Calculated properties

| Crystal | Case | Method | Remark | Result |
|---|---|---|---|---|
| O-site F in amorphous In-Zn mixed oxide ([In]:[Zn] = 2:1) | at the oxygen site bound to zinc at 1.89 and 1.98 Å and to indium at 2.15 and 2.18 Å prior to defect formation | DD-PBE0 | a learned potential made the glass; not checked against measurements; one site in one model; includes a lasting rearrangement of the glass | reaction energy of filling the O vacancy (negative if favourable) (from ½F2, charge +2 when empty and +1 when filled, Fermi level at the conduction band minimum) -3.93 eV |
| O-site Cl in amorphous Ga-Zn mixed oxide ([Ga]:[Zn] = 1:5) | at an O position whose bonds to Zn were 1.82, 2.05, 2.12 and 2.18 Å long before the defect was created | HSE06 (relaxed in HSE06) | a learned potential made the glass; not checked against measurements; one site in one model; includes a lasting rearrangement of the glass | reaction energy of filling the O vacancy (negative if favourable) (from ½Cl2, charge 0 when empty and +1 when filled, Fermi level at the conduction band minimum) -2.74 eV; reaction energy of filling the O vacancy (negative if favourable) (from ½Cl2, charge +2 when empty and +1 when filled, Fermi level at the conduction band minimum) -3.28 eV |
| O-site Cl in amorphous In-Zn mixed oxide ([In]:[Zn] = 1:2) | site average | HSE06 (relaxed in HSE06) | a learned potential made the glass; not checked against measurements; the sites that gave a value needn't be typical | reaction energy of filling the O vacancy (negative if favourable) (from ½Cl2, charge +2 when empty and +1 when filled, Fermi level at the conduction band minimum) -2.01 eV |
| O-site Cl in amorphous Ga-Zn mixed oxide ([Ga]:[Zn] = 1:1) | site average | r2SCAN meta-GGA | a learned potential made the glass; not checked against measurements | reaction energy of filling the O vacancy (negative if favourable) (from ½Cl2, charge 0 when empty and +1 when filled, Fermi level at the conduction band minimum) -2.04 eV; reaction energy of filling the O vacancy (negative if favourable) (from ½Cl2, charge +2 when empty and +1 when filled, Fermi level at the conduction band minimum) -2.78 eV |
| Cl on O's site in amorphous In-Zn oxide (In:Zn = 1:5) | mean over sites | r2SCAN meta-GGA | a learned potential made the glass; not checked against measurements; the sites that gave a value needn't be typical | reaction energy of filling the O vacancy (negative if favourable) (from ½Cl2, charge 0 when empty and +1 when filled, Fermi level at the conduction band minimum) -2.78 eV; reaction energy of filling the O vacancy (negative if favourable) (from ½Cl2, charge +2 when empty and +1 when filled, Fermi level at the conduction band minimum) -2.12 eV |
| O-site F in amorphous Ga-Zn mixed oxide ([Ga]:[Zn] = 1:2) | site average | HSE06 (relaxed in HSE06) | a learned potential made the glass; not checked against measurements | reaction energy of filling the O vacancy (negative if favourable) (from ½F2, charge 0 when empty and +1 when filled, Fermi level at the conduction band minimum) -4.06 eV; reaction energy of filling the O vacancy (negative if favourable) (from ½F2, charge +2 when empty and +1 when filled, Fermi level at the conduction band minimum) -5.06 eV |